formula & system & functional & remark & nuclear quadrupole coupling constant C_Q of ⁶⁷Zn [MHz] & electric-field-gradient (EFG) asymmetry η \\
\hline
amorphous InGaZnO4 & Zn atom (bonded to 4 O; 3.09 Å from the defect) at interstitial H (charge +1; as a hydroxyl; nearest metals Ga at 2.4 Å, Zn at 2.6 Å, Ga at 2.6 Å, Ga at 3.1 Å and Zn at 3.1 Å) & r2SCAN & such values missed their lab check; a learned potential made the glass & -17.9 & 0.76 \\